C2/m β-Ga2O3 with 8.33% Pb-for-Ga substitution (3.2×10²¹ dopants per cm³), ordered array of neutral impurities, 6 nearest-neighbor O, pure host's r2SCAN lattice, local symmetry Cs, spin-orbit coupling neglected by LAK on r²SCAN geometries (remark: not checked against measurements; its carriers are neither clearly free nor bound; the conduction band edge is ill-defined) -> doping-induced shift of the lowest sublevel of the split conduction band edge (majority spin) -1.637 eV, spectral weight of the lowest majority-spin level of the split conduction band minimum 52 %, doping-induced shift of the second-lowest sublevel of the split conduction band edge (majority spin) 0.993 eV, spectral weight of the second-lowest level into which the conduction band edge splits, majority spin 45 %
F-43m phase of InP with N-for-P substitution at 6.25% of the P positions (doping level 1.2×10²¹ cm⁻³), regular array of uncharged dopant atoms, r2SCAN+rVV10-optimized cell of the undoped host, spin-orbit effects omitted by HSE06 on r²SCAN geometries (remark: not checked against measurements) -> doping-induced shift of the lowest level of the split conduction band edge -0.579 eV, spectral weight of the lowest level formed by splitting of the conduction band edge Ec 80 %, dopant-induced shift of the second-lowest CBM sublevel 1.084 eV, CB-edge spectral weight in the 2nd-lowest split level 10 %, doping-induced conduction band edge shift ΔEc for the third split level from the bottom 1.749 eV, spectral weight of the third-lowest CBM-derived level 7 %
BAs (F-43m) with C on 6.25% of the B sites (2.3×10²¹ cm⁻³), periodic array of neutral dopants, at the undoped r2SCAN lattice, no spin-orbit coupling by TASK on r²SCAN geometries (remark: not checked against measurements) -> doping-induced shift of the lowest level of the split conduction band edge -0.265 eV, spectral weight of the lowest level formed by splitting of the conduction band edge Ec 83 %, dopant-induced shift of the second-lowest CBM sublevel 0.642 eV, CB-edge spectral weight in the 2nd-lowest split level 15 %
F-43m phase of ZnTe with N-for-Te substitution at 6.25% of the Te positions (doping level 1.1×10²¹ cm⁻³), regular array of uncharged dopant atoms, r2SCAN+rVV10-optimized cell of the undoped host, spin-orbit effects omitted by HSE06 on r²SCAN geometries (remark: not checked against measurements) -> doping-induced shift of the lowest level of the split conduction band edge -0.557 eV, spectral weight of the lowest level formed by splitting of the conduction band edge Ec 77 %, dopant-induced shift of the second-lowest CBM sublevel 0.951 eV, CB-edge spectral weight in the 2nd-lowest split level 11 %, doping-induced conduction band edge shift ΔEc for the third split level from the bottom 1.391 eV, spectral weight of the third-lowest CBM-derived level 9 %
chlorine-doped c-SrTiO3 (Pm-3m) (Cl on 4.17% of O sites, 2.1×10²¹ Cl atoms per cm³), periodic charge-neutral doping, pristine r2SCAN lattice constants, SOC not included by LAK on r²SCAN geometries (remark: not checked against measurements; forms that distort the whole host were lower) -> doping-induced shift of the lowest level of the split conduction band edge 0.012 eV, spectral weight of the lowest level formed by splitting of the conduction band edge Ec 56 %, dopant-induced shift of the second-lowest CBM sublevel 0.153 eV, CB-edge spectral weight in the 2nd-lowest split level 33 %, doping-induced conduction band edge shift ΔEc for the third split level from the bottom 0.230 eV, spectral weight of the third-lowest CBM-derived level 7 %
MgZnO2 (Pmc21) with 12.5% of the Zn sites occupied by Nb (2.6×10²¹ cm⁻³), ordered alloy, charge-neutral dopants repeated periodically, cell at the pristine-host r2SCAN lattice, dopant site symmetry m (Cs), spin-orbit omitted by HSE06 on r²SCAN geometries (remark: not checked against measurements; the host is distorted throughout the cell; another form is close in energy, and other methods may prefer it; the conduction band edge is ill-defined) -> doping-induced energy shift of the lowest sublevel of the split minority-spin conduction band minimum -1.311 eV, minority-spin spectral weight of the lowest CBM sublevel 49 %, ΔE_CBM (doped − undoped, 2nd-lowest sublevel, minority spin) 1.303 eV, minority-spin spectral weight of the second-lowest level of the split conduction band edge 37 %
germanium-doped γ-InSe, R3m, with Ge substituting for 3.12% of the In atoms (5.3×10²⁰ /cm³), layered bulk, q = 0 dopants in a periodic supercell, site adjacent to 3 Se and 1 In on the +z side of its layer, cell fixed at the host r2SCAN+rVV10 lattice, dopant site 3m, spin-orbit coupling not included by TASK on r²SCAN+rVV10 geometries (remark: not checked against measurements; another form is close in energy, and other methods may prefer it; the conduction band edge is ill-defined) -> doping-induced shift of the lowest sublevel of the split conduction band edge (majority spin) -0.564 eV, spectral weight of the lowest majority-spin level of the split conduction band minimum 35 %, doping-induced shift of the second-lowest sublevel of the split conduction band edge (majority spin) 0.179 eV, spectral weight of the second-lowest level into which the conduction band edge splits, majority spin 62 %
V-doped Ge (Fd-3m, 3.12 at.% substitutional V, 1.4×10²¹ cm⁻³), periodic dopants in the neutral charge state, undoped r2SCAN lattice vectors, spin-orbit effects omitted, bottom of the conduction band taken at L by TASK on r²SCAN geometries (remark: not checked against measurements) -> doping-induced shift of the lowest sublevel of the split conduction band edge (majority spin) 0.021 eV, spectral weight of the lowest majority-spin level of the split conduction band minimum 53 %, doping-induced shift of the second-lowest sublevel of the split conduction band edge (majority spin) 0.433 eV, spectral weight of the second-lowest level into which the conduction band edge splits, majority spin 14 %, ΔE on doping of the third-lowest level into which the CB edge splits, majority spin 0.605 eV, SW of the third-lowest conduction-band-edge sublevel, majority spin 12 %
germanium-doped c-BN (F-43m) (Ge on 6.25% of N sites, 5.3×10²¹ Ge atoms per cm³), regular array of uncharged dopant atoms, r2SCAN-optimized cell of the undoped host, site point group -43m, spin-orbit effects omitted by TASK on r²SCAN geometries (remark: not checked against measurements; another form is close in energy, and other methods may prefer it; its carriers are neither clearly free nor bound) -> doping-induced energy shift of the lowest sublevel of the split minority-spin conduction band minimum -0.148 eV, minority-spin spectral weight of the lowest CBM sublevel 29 %, ΔE_CBM (doped − undoped, 2nd-lowest sublevel, minority spin) 0.240 eV, minority-spin spectral weight of the second-lowest level of the split conduction band edge 64 %
heavily V-doped Si3Ge (P-4m2) with 6.25% substitution on the Ge sublattice (7.5×10²⁰ cm⁻³), ordered-alloy model without spin-orbit coupling, periodic arrangement of neutral dopant atoms, undoped bulk r2SCAN cell dimensions by HSE06 on r²SCAN geometries (remark: not checked against measurements; the conduction band edge is ill-defined) -> doping-induced energy shift of the lowest sublevel of the split minority-spin conduction band minimum -0.084 eV, minority-spin spectral weight of the lowest CBM sublevel 53 %, ΔE_CBM (doped − undoped, 2nd-lowest sublevel, minority spin) 0.282 eV, minority-spin spectral weight of the second-lowest level of the split conduction band edge 35 %